DFT results

At the ωB97X-D3(BJ) level, the gas-phase protolysis TiH(CH3)Cp2 + H2 → TiH2Cp2 + CH4 shows a bond length r(Ti–C) (reactant 1, reacting bond) of 2.14 Å, a BO_Mayer(Ti–C) of the reacting bond in reactant 1 of 1.08, a Hirshfeld charge of Ti in the first reactant of 0.29 e, a bond length r(H–H) for the reacting bond of reactant 2 of 0.76 Å and a MBO of the reacting H–H bond in reactant 2 of 1.00.
According to ωB97X-D3(BJ), the gas-phase ligand exchange TiI4 + In(CH3)3 → Ti(CH3)I3 + In(CH3)2I has a length of the new titanium–carbon bond in the first reaction product of 2.01 Å, a Ti–C Mayer bond order in the first product (new bond) of 1.23, a Hirshfeld charge q(Ti) in the first product of 0.27 e, a newly formed In–I bond distance in product 2 of 2.66 Å, a Mayer bond order of the second product's new indium–iodine bond of 0.98 and a Hirshfeld partial charge q(In) in the second product of 0.56 e.
At the ωB97X-D3(BJ) level, the transition state of the gas-phase ligand exchange Ti(CH3)2Cp2 + AlCl3 → Ti(CH3)2CpCl + AlCpCl2 (singlet path, step 2 of 2) shows a Ti–C distance (bond broken in the reaction) of 3.56 Å, a Ti–C Mayer BO (bond cleaved in the reaction) of 0.04, an Al–Cl distance (bond broken in the reaction) of 2.37 Å, an Al–Cl Mayer BO (bond cleaved in the reaction) of 0.53, a distance between the Ti and Cl atoms that become bonded in the reaction of 2.36 Å and a Ti–Cl Mayer BO (bond made in the reaction) of 0.72.